Relaxed structures from a DFT study of interstitial C at the 30° Shockley partial in Ge (Fd-3m)

They can include metastable forms and reference structures, such as a clean host or a free molecule. Learned potentials proposed many of the starting structures, and made any amorphous part.

The defect in the dipole's cell (CGe576), relaxed in r2SCAN:
577
Lattice="21.4749 -19.7064 0.976 20.3655 19.7064 -0.8394 0 0 16.0607" pbc="T T T"
Ge 12.516 9.457 -0.372
Ge 28.775 10.249 -0.273
Ge 14.844 10.313 -0.265
Ge 14.857 12.813 -0.279
Ge 17.226 6.151 -0.178
Ge 26.497 6.96 -0.187
Ge 19.529 9.42 -0.154
Ge 26.475 9.41 -0.194
Ge 17.279 3.691 -0.105
Ge 24.246 3.684 -0.086
Ge 24.191 6.138 -0.139
Ge 19.549 6.962 -0.142
Ge 21.85 10.236 -0.145
Ge 21.859 12.695 -0.11
Ge 17.229 13.539 -0.127
Ge 24.175 13.515 -0.135
Ge 24.214 15.972 -0.063
Ge 17.37 15.991 0.028
Ge 19.685 16.82 0.025
Ge 15.199 0.408 0.065
Ge 22.042 0.405 0.052
Ge 26.885 -2.865 0.236
Ge 12.936 -0.428 0.151
Ge 12.969 -2.9 0.287
Ge 31.718 -3.569 0.405
Ge 10.749 -6.303 0.467
Ge 31.669 -6.064 0.494
Ge 10.742 -3.896 0.465
Ge 8.413 -7.025 0.591
Ge 6.15 -2.894 0.711
Ge 34.084 -2.801 0.947
Ge 6.211 -0.408 0.887
Ge 3.956 0.43 0.992
Ge 41.326 -0.414 1.148
Ge 39.052 0.445 1.227
Ge 4.239 2.89 1.212
Ge 6.607 3.691 1.284
Ge 34.295 -0.36 1.435
Ge 6.652 6.159 1.364
Ge 34.566 3.802 1.554
Ge 34.584 6.231 1.575
Ge 9.001 6.948 1.568
Ge 11.35 10.284 1.615
Ge 11.437 2.816 1.746
Ge 32.265 3.011 1.742
Ge 13.713 6.15 1.725
Ge 29.96 7.008 1.683
Ge 29.945 9.447 1.704
Ge 9.605 -0.652 1.799
Ge 13.755 3.681 1.818
Ge 27.669 6.153 1.809
Ge 16.036 6.986 1.799
Ge 16.02 9.461 1.763
Ge 18.361 10.244 1.847
Ge 25.318 10.227 1.823
Ge 18.46 2.86 1.922
Ge 25.419 2.866 1.921
Ge 20.771 3.682 1.932
Ge 27.713 3.699 1.861
Ge 20.716 6.138 1.875
Ge 23.029 6.955 1.868
Ge 23.007 9.41 1.858
Ge 18.377 12.704 1.884
Ge 25.319 12.677 1.851
Ge 20.709 13.52 1.908
Ge 23.249 -0.416 2.049
Ge 30.109 -0.383 2.016
Ge 25.549 0.41 2.006
Ge 20.796 15.976 2.015
Ge 23.107 16.808 1.983
Ge 16.285 -0.419 2.126
Ge 11.753 0.388 2.131
Ge 18.585 0.407 2.079
Ge 18.785 -16.794 2.231
Ge 21.105 -15.974 2.195
Ge 21.063 -3.688 2.197
Ge 16.415 -2.875 2.218
Ge 23.375 -2.87 2.193
Ge 21.148 -13.517 2.26
Ge 16.531 -12.678 2.327
Ge 23.473 -12.702 2.268
Ge 16.526 -10.231 2.344
Ge 23.484 -10.241 2.293
Ge 18.837 -9.415 2.298
Ge 25.813 -9.427 2.333
Ge 18.81 -6.962 2.279
Ge 25.799 -6.963 2.306
Ge 21.122 -6.144 2.26
Ge 14.126 -3.711 2.291
Ge 28.096 -3.673 2.282
Ge 30.425 -2.814 2.34
Ge 14.171 -6.166 2.351
Ge 28.128 -6.138 2.378
Ge 9.587 -3.009 2.44
Ge 32.255 0.659 2.389
Ge 30.497 -10.271 2.492
Ge 11.897 -9.462 2.469
Ge 11.882 -7.023 2.488
Ge 32.851 -6.934 2.538
Ge 7.261 -6.219 2.619
Ge 7.283 -3.779 2.665
Ge 35.202 -6.147 2.754
Ge 7.585 0.375 2.81
Ge 35.269 -3.686 2.912
Ge 37.638 -2.885 2.986
Ge 2.849 -0.425 2.998
Ge 0.57 0.423 3.071
Ge 37.909 -0.425 3.211
Ge 7.804 2.824 3.273
Ge 35.652 0.409 3.357
Ge 35.706 2.895 3.496
Ge 10.178 6.083 3.612
Ge 33.428 7.022 3.598
Ge 10.175 3.586 3.68
Ge 31.101 3.89 3.713
Ge 31.092 6.296 3.708
Ge 12.512 6.941 3.708
Ge 12.517 9.426 3.652
Ge 28.792 10.233 3.744
Ge 17.219 6.141 3.821
Ge 26.507 6.967 3.824
Ge 26.481 9.417 3.82
Ge 14.857 10.238 3.779
Ge 14.881 12.708 3.795
Ge 14.949 2.857 3.87
Ge 28.871 2.893 3.868
Ge 17.272 3.681 3.902
Ge 24.252 3.685 3.925
Ge 24.201 6.14 3.874
Ge 19.542 6.957 3.871
Ge 19.528 9.416 3.856
Ge 21.85 10.233 3.868
Ge 21.866 12.692 3.902
Ge 17.22 13.519 3.898
Ge 24.185 13.513 3.878
Ge 28.905 0.421 3.991
Ge 21.949 2.864 3.95
Ge 17.285 15.98 4.013
Ge 24.245 15.971 3.957
Ge 19.623 16.808 4.025
Ge 19.79 -0.411 4.077
Ge 26.639 -0.411 4.065
Ge 15.074 0.405 4.113
Ge 22.088 0.41 4.052
Ge 22.232 -16.811 4.194
Ge 24.57 -15.984 4.208
Ge 17.585 -3.694 4.224
Ge 24.556 -3.694 4.221
Ge 19.883 -2.867 4.188
Ge 26.873 -2.861 4.247
Ge 12.768 -0.454 4.229
Ge 17.642 -15.97 4.259
Ge 17.675 -13.515 4.315
Ge 24.625 -13.523 4.279
Ge 19.991 -12.698 4.278
Ge 26.963 -12.712 4.338
Ge 19.993 -10.241 4.301
Ge 22.313 -9.424 4.297
Ge 15.343 -6.971 4.347
Ge 22.288 -6.966 4.276
Ge 24.609 -6.152 4.295
Ge 17.646 -6.147 4.286
Ge 12.972 -2.902 4.309
Ge 26.987 -10.242 4.355
Ge 15.366 -9.42 4.362
Ge 29.333 -6.944 4.412
Ge 31.69 -3.595 4.431
Ge 13.067 -10.257 4.451
Ge 29.326 -9.428 4.47
Ge 10.702 -6.175 4.493
Ge 31.673 -6.09 4.504
Ge 10.687 -3.711 4.498
Ge 8.41 -7.025 4.61
Ge 6.2 -2.927 4.724
Ge 6.41 -0.46 4.835
Ge 34.076 -2.847 4.887
Ge 4.109 0.407 4.96
Ge 32.311 0.642 4.951
Ge 41.239 -0.425 5.197
Ge 4.261 2.876 5.218
Ge 34.444 -0.421 5.322
Ge 38.954 0.416 5.282
Ge 6.621 3.678 5.28
Ge 6.658 6.148 5.369
Ge 34.588 3.774 5.521
Ge 32.29 2.993 5.623
Ge 34.593 6.211 5.576
Ge 9.003 6.937 5.578
Ge 11.344 10.264 5.63
Ge 13.702 6.12 5.748
Ge 11.404 2.79 5.777
Ge 13.737 3.65 5.841
Ge 27.661 6.159 5.832
Ge 16.042 6.927 5.818
Ge 29.955 7.013 5.757
Ge 16.043 9.381 5.779
Ge 29.945 9.451 5.751
Ge 25.316 10.222 5.84
Ge 30.255 -0.36 5.924
Ge 18.461 2.87 5.936
Ge 25.41 2.87 5.943
Ge 20.773 3.684 5.946
Ge 27.702 3.707 5.869
Ge 20.716 6.139 5.887
Ge 23.029 6.954 5.88
Ge 23.004 9.407 5.872
Ge 18.364 10.226 5.862
Ge 18.388 12.688 5.895
Ge 25.313 12.67 5.873
Ge 20.714 13.513 5.919
Ge 20.767 15.973 6.01
Ge 23.094 16.806 5.981
Ge 16.323 -0.418 6.092
Ge 23.218 -0.416 6.094
Ge 18.611 0.415 6.061
Ge 25.509 0.415 6.068
Ge 18.759 -16.816 6.248
Ge 21.084 -15.984 6.216
Ge 21.044 -3.692 6.205
Ge 16.423 -2.874 6.227
Ge 23.347 -2.871 6.194
Ge 21.134 -13.525 6.279
Ge 16.532 -12.683 6.336
Ge 23.46 -12.703 6.286
Ge 23.477 -10.242 6.309
Ge 18.834 -9.419 6.314
Ge 25.807 -9.428 6.349
Ge 18.804 -6.965 6.297
Ge 25.795 -6.963 6.318
Ge 21.114 -6.148 6.275
Ge 14.134 -3.712 6.314
Ge 28.084 -3.665 6.292
Ge 30.418 -2.803 6.344
Ge 11.575 0.356 6.255
Ge 16.524 -10.234 6.359
Ge 14.178 -6.166 6.36
Ge 28.126 -6.136 6.384
Ge 30.491 -10.284 6.505
Ge 11.897 -9.462 6.462
Ge 11.887 -7.026 6.454
Ge 32.836 -6.957 6.553
Ge 7.253 -6.227 6.642
Ge 9.558 -3.002 6.592
Ge 7.267 -3.791 6.717
Ge 35.185 -6.174 6.772
Ge 35.23 -3.702 6.886
Ge 7.398 0.411 6.935
Ge 37.59 -2.891 7.003
Ge 2.904 -0.426 6.952
Ge 0.616 0.412 7.037
Ge 9.534 -0.649 7.264
Ge 37.745 -0.422 7.271
Ge 7.767 2.844 7.308
Ge 35.441 0.43 7.434
Ge 35.653 2.901 7.519
Ge 10.166 6.079 7.631
Ge 33.435 7.004 7.608
Ge 10.156 3.587 7.702
Ge 31.159 3.688 7.716
Ge 31.143 6.154 7.716
Ge 12.504 6.929 7.724
Ge 12.512 9.408 7.664
Ge 26.495 6.96 7.845
Ge 26.474 9.41 7.838
Ge 14.869 10.173 7.767
Ge 28.774 10.249 7.762
Ge 14.912 12.619 7.755
Ge 29.063 0.453 7.947
Ge 14.965 2.856 7.887
Ge 28.863 2.897 7.873
Ge 17.28 3.688 7.927
Ge 24.244 3.686 7.944
Ge 17.227 6.146 7.856
Ge 24.188 6.14 7.892
Ge 19.549 6.959 7.89
Ge 19.53 9.417 7.877
Ge 21.85 10.233 7.886
Ge 21.859 12.691 7.921
Ge 17.225 13.503 7.903
Ge 24.175 13.512 7.895
Ge 26.752 -0.407 8.046
Ge 21.941 2.862 7.968
Ge 17.268 15.966 8.024
Ge 24.216 15.969 7.968
Ge 19.615 16.802 8.032
Ge 19.74 -0.413 8.105
Ge 15.2 0.407 8.097
Ge 22.039 0.406 8.08
Ge 22.236 -16.821 8.2
Ge 24.574 -15.993 8.21
Ge 17.581 -3.692 8.244
Ge 24.514 -3.695 8.215
Ge 19.882 -2.869 8.208
Ge 26.816 -2.865 8.225
Ge 12.936 -0.428 8.182
Ge 17.613 -15.993 8.277
Ge 17.659 -13.532 8.331
Ge 24.624 -13.532 8.286
Ge 19.976 -12.709 8.295
Ge 26.964 -12.729 8.346
Ge 19.987 -10.25 8.316
Ge 22.305 -9.431 8.312
Ge 22.283 -6.972 8.289
Ge 24.601 -6.154 8.304
Ge 17.636 -6.148 8.304
Ge 12.973 -2.899 8.32
Ge 26.978 -10.258 8.367
Ge 15.359 -9.429 8.377
Ge 15.331 -6.978 8.365
Ge 29.308 -6.959 8.423
Ge 31.637 -3.613 8.429
Ge 13.052 -10.253 8.464
Ge 29.315 -9.443 8.481
Ge 10.749 -6.302 8.501
Ge 31.644 -6.108 8.51
Ge 10.747 -3.896 8.499
Ge 8.414 -7.026 8.625
Ge 6.151 -2.897 8.742
Ge 34.011 -2.854 8.864
Ge 6.21 -0.411 8.918
Ge 3.953 0.425 9.021
Ge 41.287 -0.431 9.17
Ge 38.996 0.401 9.246
Ge 4.235 2.883 9.243
Ge 6.603 3.682 9.314
Ge 6.643 6.148 9.395
Ge 34.298 -0.435 9.475
Ge 34.565 3.743 9.576
Ge 34.585 6.188 9.597
Ge 8.992 6.928 9.598
Ge 11.333 10.242 9.642
Ge 29.962 7.002 9.718
Ge 29.947 9.442 9.738
Ge 9.605 -0.653 9.83
Ge 11.436 2.813 9.78
Ge 32.261 2.96 9.772
Ge 13.713 6.14 9.764
Ge 27.667 6.153 9.841
Ge 16.042 6.962 9.848
Ge 16.031 9.427 9.823
Ge 13.756 3.674 9.854
Ge 27.71 3.699 9.894
Ge 20.715 6.138 9.908
Ge 23.028 6.955 9.901
Ge 23.005 9.409 9.891
Ge 18.362 10.238 9.882
Ge 25.317 10.226 9.855
Ge 18.381 12.7 9.919
Ge 25.318 12.676 9.883
Ge 20.708 13.518 9.938
Ge 30.08 -0.379 10.044
Ge 25.541 0.411 10.035
Ge 18.459 2.864 9.96
Ge 25.416 2.867 9.952
Ge 20.771 3.682 9.966
Ge 20.765 15.976 10.023
Ge 23.086 16.807 9.998
Ge 23.244 -0.418 10.077
Ge 18.585 0.41 10.114
Ge 21.082 -15.994 10.222
Ge 21.056 -3.691 10.227
Ge 23.366 -2.873 10.222
Ge 16.286 -0.418 10.159
Ge 11.753 0.386 10.163
Ge 18.76 -16.828 10.256
Ge 21.132 -13.535 10.29
Ge 23.458 -12.717 10.297
Ge 23.468 -10.257 10.322
Ge 18.832 -9.423 10.327
Ge 18.807 -6.968 10.308
Ge 25.768 -6.985 10.331
Ge 21.118 -6.148 10.29
Ge 14.13 -3.711 10.325
Ge 27.955 -3.704 10.26
Ge 16.42 -2.874 10.252
Ge 30.227 -2.833 10.251
Ge 16.523 -12.693 10.354
Ge 16.522 -10.242 10.373
Ge 25.794 -9.446 10.36
Ge 14.172 -6.165 10.382
Ge 28.087 -6.164 10.393
Ge 32.26 0.596 10.436
Ge 30.479 -10.297 10.519
Ge 11.897 -9.463 10.5
Ge 11.883 -7.024 10.52
Ge 32.815 -6.986 10.548
Ge 9.587 -3.009 10.471
Ge 35.205 -6.336 10.711
Ge 7.259 -6.219 10.651
Ge 35.274 -3.91 10.727
Ge 7.284 -3.78 10.696
Ge 7.585 0.375 10.84
Ge 37.587 -2.918 11.029
Ge 2.837 -0.426 11.022
Ge 0.552 0.414 11.09
Ge 37.872 -0.45 11.253
Ge 7.804 2.825 11.304
Ge 35.607 0.331 11.474
Ge 35.695 2.839 11.531
Ge 10.178 6.085 11.645
Ge 33.433 7.005 11.619
Ge 10.175 3.587 11.713
Ge 31.11 3.861 11.744
Ge 31.099 6.272 11.736
Ge 12.512 6.946 11.743
Ge 12.515 9.432 11.687
Ge 28.792 10.233 11.774
Ge 14.851 10.255 11.819
Ge 14.871 12.732 11.836
Ge 14.95 2.858 11.907
Ge 28.87 2.888 11.899
Ge 17.272 3.683 11.945
Ge 17.219 6.145 11.874
Ge 24.201 6.138 11.906
Ge 19.543 6.958 11.907
Ge 26.508 6.966 11.857
Ge 19.528 9.418 11.893
Ge 26.481 9.416 11.852
Ge 21.849 10.236 11.901
Ge 21.865 12.695 11.933
Ge 17.22 13.525 11.93
Ge 24.184 13.515 11.907
Ge 28.891 0.418 12.027
Ge 21.951 2.862 11.983
Ge 24.254 3.683 11.959
Ge 24.234 15.974 11.976
Ge 19.621 16.815 12.043
Ge 19.793 -0.413 12.11
Ge 26.628 -0.418 12.092
Ge 15.075 0.405 12.147
Ge 22.091 0.407 12.085
Ge 17.287 15.988 12.055
Ge 22.221 -16.82 12.219
Ge 24.56 -15.992 12.235
Ge 19.891 -2.869 12.226
Ge 17.623 -15.988 12.284
Ge 17.666 -13.53 12.341
Ge 24.614 -13.533 12.309
Ge 19.982 -12.707 12.307
Ge 19.988 -10.248 12.331
Ge 22.307 -9.43 12.328
Ge 22.283 -6.972 12.308
Ge 24.603 -6.158 12.328
Ge 17.648 -6.15 12.318
Ge 17.59 -3.696 12.259
Ge 24.542 -3.7 12.256
Ge 31.342 -3.672 12.293
Ge 12.973 -2.901 12.341
Ge 26.853 -2.868 12.283
Ge 12.768 -0.453 12.262
Ge 26.952 -12.726 12.368
Ge 26.966 -10.261 12.384
Ge 15.366 -9.425 12.39
Ge 15.344 -6.974 12.377
Ge 29.274 -6.987 12.432
Ge 33.69 -3.169 12.365
Ge 13.068 -10.27 12.476
Ge 29.302 -9.459 12.496
Ge 10.702 -6.174 12.523
Ge 31.601 -6.147 12.5
Ge 10.687 -3.711 12.529
Ge 8.41 -7.025 12.64
Ge 6.192 -2.924 12.747
Ge 6.407 -0.457 12.862
Ge 4.106 0.41 12.983
Ge 32.324 0.591 13.006
Ge 41.241 -0.42 13.228
Ge 4.261 2.88 13.246
Ge 38.96 0.427 13.303
Ge 6.622 3.684 13.31
Ge 6.663 6.157 13.399
Ge 34.592 3.766 13.548
Ge 34.461 -0.396 13.595
Ge 34.592 6.205 13.603
Ge 9.009 6.955 13.608
Ge 11.352 10.321 13.65
Ge 32.299 2.96 13.655
C 34.352 -2.28 13.828
Ge 11.406 2.796 13.809
Ge 13.702 6.132 13.783
Ge 29.959 7.008 13.779
Ge 16.027 9.43 13.834
Ge 29.946 9.447 13.777
Ge 13.738 3.659 13.874
Ge 27.707 3.701 13.903
Ge 20.718 6.139 13.92
Ge 27.664 6.154 13.862
Ge 16.033 6.961 13.863
Ge 23.031 6.954 13.911
Ge 23.005 9.408 13.903
Ge 18.361 10.237 13.896
Ge 25.316 10.224 13.87
Ge 18.386 12.699 13.931
Ge 25.312 12.673 13.903
Ge 20.714 13.521 13.95
Ge 30.246 -0.366 13.952
Ge 18.464 2.866 13.971
Ge 25.415 2.865 13.976
Ge 20.775 3.683 13.978
Ge 20.773 15.982 14.033
Ge 23.098 16.811 14.005
Ge 16.325 -0.42 14.123
Ge 23.223 -0.419 14.129
Ge 18.613 0.411 14.095
Ge 25.514 0.409 14.103
Ge 21.085 -15.979 14.243
Ge 21.058 -3.693 14.247
Ge 23.367 -2.874 14.245
Ge 18.76 -16.806 14.27
Ge 21.136 -13.521 14.308
Ge 23.461 -12.701 14.317
Ge 23.478 -10.24 14.34
Ge 18.836 -9.419 14.344
Ge 18.807 -6.965 14.329
Ge 21.118 -6.148 14.31
Ge 14.134 -3.714 14.345
Ge 28.096 -3.664 14.325
Ge 16.424 -2.876 14.258
Ge 11.574 0.359 14.286
Ge 16.532 -12.686 14.364
Ge 16.525 -10.236 14.388
Ge 25.808 -9.427 14.382
Ge 25.796 -6.962 14.352
Ge 14.178 -6.168 14.389
Ge 28.126 -6.135 14.422
Ge 30.431 -2.8 14.381
Ge 30.5 -10.26 14.534
Ge 11.898 -9.466 14.486
Ge 11.887 -7.029 14.481
Ge 32.837 -6.879 14.568
Ge 9.552 -2.999 14.619
Ge 7.251 -6.225 14.671
Ge 35.16 -5.952 14.731
Ge 7.259 -3.788 14.743
Ge 35.366 -3.409 14.999
Ge 2.911 -0.421 14.98
Ge 7.397 0.416 14.964
Ge 37.737 -2.829 15.1
Ge 0.628 0.423 15.063
Ge 9.532 -0.647 15.292
Ge 37.804 -0.365 15.329
Ge 7.77 2.851 15.337
Ge 35.524 0.56 15.551
Ge 35.685 2.996 15.575
Ge 33.435 7.011 15.633
Ge 10.159 3.602 15.732
Ge 31.163 3.694 15.738
Ge 10.172 6.099 15.661
Ge 31.144 6.158 15.741
Ge 12.508 6.965 15.751
Ge 14.965 2.857 15.916
Ge 28.873 2.89 15.907
Ge 29.072 0.443 15.984
Ge 21.943 2.86 15.999
Ge 19.744 -0.418 16.136
Ge 26.764 -0.412 16.082
Ge 22.242 -16.811 16.227
Ge 24.58 -15.985 16.239
Ge 19.884 -2.872 16.241
Ge 17.647 -15.953 16.311
Ge 24.631 -13.523 16.316
Ge 19.992 -12.69 16.326
Ge 19.998 -10.235 16.348
Ge 22.316 -9.419 16.345
Ge 22.295 -6.962 16.323
Ge 17.637 -6.149 16.335
Ge 24.617 -6.146 16.344
Ge 17.582 -3.693 16.276
Ge 24.562 -3.687 16.269
Ge 17.676 -13.503 16.362
Ge 26.971 -12.717 16.377
Ge 26.991 -10.244 16.399
Ge 15.361 -9.429 16.406
Ge 15.332 -6.978 16.395
Ge 13.051 -10.248 16.492
Ge 29.328 -9.422 16.514
Ge 29.333 -6.936 16.459
